{"compound": "4H-silicon carbide", "space_group": "P6₃mc", "system": "Si-site vanadium neighboring a H interstitial defect, 4H polytype, charge +1, C1 but nearly Cs symmetry, atom: the defect's H, with 1 C and 1 V as neighbours", "method": "DFT-r2SCAN", "bond angle C-H-V [degrees]": 150}